First-principles data

When a tellurium substitutional on bromine in Br6 Mg1 Rb1 Sb1 (P312, No. 149) (16.7% Te substitution) is calculated with DFT (r2SCAN), the c is 7.835 angstrom, the average nearest-neighbor distance at the 2-coordinate dopant site is 2.962 angstrom and the volumetric strain based on volume per atom is 4.007 %.

When Hf2 Te3 (P21/m, No. 11) is calculated with SG4 (remark: doubtful: it includes the strain energy of another functional's geometry), the formation energy from the elements is -0.77 eV atom⁻¹.

When Sb substituting for As in half-Heusler TiIrAs (F-43m) (1 in 16) is calculated with GW (G₀W₀@r²SCAN), the calculated widest DOS gap near the Fermi level EF is 0.995 eV and the calculated HOMO-LUMO gap is 0.995 eV.

We ran r²SCAN+rVV10 on the cadmium(II) oxide (111) surface (Pm-3n, No. 223) (slab thickness = 3.6 Å) and found that its EA is 4.12 eV.

When Cs1 Li1 Mn1 Te2 (I-4m2, No. 119) is calculated with DFT (r2SCAN) (remark: not the ground state), the lattice parameter along the a axis is 4.599 angstrom and the c is 15.65 angstrom.

When the In2 Sb4 Sn1 Zn1 (100) surface (I-42m, No. 121) (slab thickness = 16.0 Å) is calculated with MS0 (remark: doubtful: it includes the strain energy of another functional's geometry), the surface energy σ is 0.71 J/m².

When the Li1 Lu1 Te2 (11-20) surface (R-3m, No. 166) (slab thickness = 18.9 Å) is calculated with DFT (LDA), the calculated minimum direct energy gap is 1.020 eV.

We ran DFT (PBEsol) on a mercury substitutional on aluminum (site 1 of 5) in titanium trialuminide (I4/mmm, No. 139) (8.33% Hg substitution) and found that its N(E) within ~0.4 eV of EF is 0.437 states/eV per atom.

When an ultrathin sheet of S3 Sn2 Te1 (Pmc21, No. 26) (layer count 1) is calculated with PBEsol+D3(BJ), the N(E) within ~0.2 eV of EF is 0.137 states/eV per atom.

We ran r²SCAN+D3(BJ) on an ultrathin sheet of As1 S4 Ti1 (P2/m, No. 10) (2-layer slab) and found that its cleavage energy Ecl is 0.37 J/m².

We ran hybrid DFT (HSE06) on Sc4P3S (Cmmm) and found that its transverse acoustic velocity vT in polycrystalline form is 4.677 km s⁻¹ and its θD from the mean sound velocity is 583.6 K.

When As1 Bi1 K4 Rb2 (Amm2, No. 38) is calculated with hybrid DFT (HSE06), the atomic volume is 44.2 Å³/atom.

When Cu2 Si2 Zr1 (I4/mmm, No. 139) is calculated with SevenNet-0 (machine-learned potential), the formation energy from the elements is -0.49 eV atom⁻¹.

We ran r²SCAN+SOC on a zirconium substitutional on titanium in Nb5 Ta2 Ti1 (I4/mmm, No. 139) (1 out of 4) (remark: doubtful: it includes the strain energy of another functional's geometry) and found that its energy of substitution is 0.23 eV.

We ran DFT (r2SCAN) on the neutral oxygen self-interstitial in O4 Sc2 Y1 (Cmcm, No. 63) (42 atoms per supercell) and found that its N(E) within ~0.4 eV of EF is 0.133 states/eV per atom.

We ran DFT (r2SCAN) on a neutral vacancy on the titanium sublattice in a sheet of Ge1 Te3 Ti1 (30-atom cell, chemical potentials of the pure elements) (remark: doubtful: the cells may be in different spin or electronic states, so their differences needn't come from the stated change) and found that its defect formation energy is 2.36 eV.

When the Mn1 Ni2 W1 (100) surface (I4/mmm, No. 139) (slab thickness = 5.3 Å) is calculated with PBEsol+DMFT, the highest long-lived on-site d-electron moment in the paramagnetic (PM) phase is 3.684 μ_B and the largest instantaneous d-shell moment m_inst is 3.811 μ_B.

We ran DFT (r2SCAN) on Ru4GeSi3 (P4/mmm) and found that its atomic volume is 12.7 Å³/atom.

When the Ag3 Au1 In1 (11-20) surface (R3m, No. 160) (slab thickness = 7.4 Å) is calculated with DFT (LDA), the E_vac − EF is 4.45 eV.

We ran optPBE-vdW on a (11-20) film of NbRuCo (about 8 Å thick) and found that its E_vac − EF is 4.82 eV.

We ran HSE06+D3(BJ) on an ultrathin sheet of germanium diarsenide (Pbam, No. 55) (layer count 1) and found that its EA is 3.71 eV.

When a scandium substitutional on titanium in Co2 Ir2 Ti1 Zn2 Zr1 (P-4m2, No. 115) (1 out of 4) is calculated with DFT (PBEsol) (remark: doubtful: the average over energy may be far from the value at the Fermi level itself, and can even change the other way), the N(E) within ~0.4 eV of EF is 0.393 states/eV per atom.

We ran rVV10 on an ultrathin sheet of C1 Ni1 O5 (P1, No. 1) (2-layer slab) (remark: doubtful: the run may have ended in a false, metastable or unconverged electronic or spin state) and found that its magnetic moment per atom is 0.29 μB per atom.

When the B2 Ti1 W1 (010) surface (Pmc21, No. 26) (slab thickness = 9.0 Å) is calculated with PET-OMAD-S (machine-learned potential), the surface energy σ is 3.98 J/m².

When a neutral vacancy on the copper sublattice in Cu2 Sn7 Sr3 (P2/m, No. 10) (24-atom cell, chemical potentials of the pure elements) is calculated with r²SCAN+D3(BJ)-ATM+SOC (remark: doubtful: it includes the strain energy of another functional's geometry), the defect formation energy is 0.36 eV.

We ran DFT (PBEsol) on Cu1 In4 Pd1 (I422, No. 97) and found that its elastic stiffness c44 is 17.17 GPa, its ν_VRH is 0.383, its longitudinal sound velocity vl (polycrystalline) is 3.628 km s⁻¹, its transverse acoustic velocity vT in polycrystalline form is 1.580 km s⁻¹ and its θD from the mean sound velocity is 197.5 K.

When the Ir2 Y5 (001) surface (C2/c, No. 15) (slab thickness = 10.6 Å) is calculated with DFT (LDA), the N(E) within ~0.2 eV of EF is 1.008 states/eV per atom.

We ran r²SCAN+SOC on neutral selenium on the tin site in Pt1 Se6 Sn2 (P-31m, No. 162) (27-atom cell, chemical potentials of the pure elements) (remark: doubtful: it includes the strain energy of another functional's geometry) and found that its defect formation energy is 2.03 eV.

When a neutral vacancy on the germanium sublattice (site 1 of 2) in Ge2 Lu1 O8 Ta1 (I-4, No. 82) (24-atom cell, chemical potentials of the pure elements) is calculated with DFT (PBEsol), the defect formation energy is 10.30 eV.

We ran hybrid DFT (HSE06) on the (11-20) surface of TiTa2WN4 (P3m1) (5.8 Å film) and found that its calculated band gap is 0.00 eV.

We ran DFT (PBEsol) on χ-Fe5C2 and found that its N(E) within ~0.4 eV of EF is 0.943 states/eV per atom, its spin polarization near the Fermi level is -11.22 % and its largest local magnetic moment (spin contribution) is 1.947 μ_B.

When TiNb2Mo2Co (I4/mmm) is calculated with r²SCAN+rVV10, the calculated band gap is 0.00 eV.